DFT results

According to B3LYP-D4/C-PCM, the transition state in the aqueous cleavage of the Al-As bond of Al(OH)2(H2O)-AsH2 (a cluster model of AlAs) by acid hydrolysis with H3O⁺ (3 further explicit waters, etchant at 1 mol/L, hydrolysis; at this point: Al-As breaks and H transfer) has a length of the Al–As bond to the leaving group of 3.245 Å and a magnitude of the imaginary wavenumber of 132 1/cm.